First-principles data

Formula & Symmetry & System & Method & Remark & Result \\
\hline
CdZn2SSe2 & P3m1 & - & DFT-PBEsol & doubtful & mean electronic relative permittivity 7.132; long-wavelength refractive index (mean over directions) 2.671 \\
Sc4InAlN6 & C2/m & uniaxially strained by +1% along [001] & DFT-PBE & doubtful & mean electronic relative permittivity 9.233; long-wavelength refractive index (mean over directions) 3.039 \\
GaAl2As3 & I-4m2 & +1% (001) biaxial strain & DFT-PBE & doubtful & mean electronic relative permittivity 11.26 \\
ZrSiC2 & P3m1 & +0.8% biaxial strain in the (0001) plane & DFT-PBEsol & doubtful & mean electronic relative permittivity 15.31; long-wavelength refractive index (mean over directions) 3.913 \\